Computed values

In3Al2P2As3 (space group Imm2, orthorhombic) by r2SCAN meta-GGA (remark: without LO-TO splitting) → highest optical phonon frequency at Γ 397 1/cm